Compound, System, Theory, Remark, Segregation energy from a substitutional site in bulk Cu (negative if bound) [eV]
Ni-doped Σ13 (431)[-111] symmetric tilt grain boundary in fcc Cu, "substituting on the most open Cu site, one solute atom per 0.98 nm²", DFT-r2SCAN, this method missed its lab check, 0.20